formula, space group, case, functional, result
Sn3Ge2, C2, "As substituting for Sn (site 1 of 6), 1 in 18", HSE06, average DOS within approximately ±0.4 eV of the Fermi level 0.134 states/eV per atom
BeZn3Te4, P-43m, "I substituting for Te, 1 in 16", PET-OMat-S+D3(BJ) (machine-learned potential), substitutional energy 0.54 eV
Y3Pt2AgIn3(10-10), P-62m, t_film = 13.3 Å, LDA, WF 3.72 eV
SrTeO4, P2/c, -, PBEsol, "calculated direct gap Eg,dir 1.878 eV"
Ni2AuSn4, R-3m, "(10-11) surface, 7.2 Å film", r2SCAN, surface energy γ 0.79 J m-2
Ta6FeAlGa, P-6, -, r2SCAN, ρ 13.80 g/cm^3; avg. NN distance rNN 2.612 angstrom; a 7.254 angstrom; c-axis length 3.269 angstrom; average nearest-neighbor distance around Al (CN = 9) 2.754 angstrom; average nearest-neighbor distance around Ga (CN = 9) 2.740 angstrom
MgPt2Ni, P4/mmm, "neutral O interstitial, 32-atom cell", r2SCAN, average DOS within approximately ±0.4 eV of the Fermi level 0.637 states/eV per atom; spin polarisation near the Fermi level -42.97 %; M_tot per cell 8.583 Bohr magnetons; maximum local spin moment 0.851 Bohr magnetons
CsCuS(100), Cmcm, t_film = 10.5 Å, WC, VBM depth below vacuum 2.28 eV